Computed values

r²SCAN predicts that Ti_Al substitution at the Σ3 (111)[1-10] STGB in CsCl-type RuAl (3.24 solute atoms per nm²) (remark: the solute's site lies off the boundary plane) has a shortest Ti-Ru contact of 2.55 angstrom, a shortest Ti-Al contact of 3.01 angstrom, a net Bader charge of the Ti solute atom of 1.45 e and a solute-induced expansion normal to the boundary (relative to the clean boundary) of 0.04 angstrom.